First-principles data

Formula  Symmetry  Method  Electrons per atom (filled shells, Ga 4p)  Band centre from the Fermi level (filled shells, Ga 4p) [eV]
ordered MgIn$_{2.5}$Ga$_{0.5}$  Cmcm, #63  r²SCAN  2.6  -3.20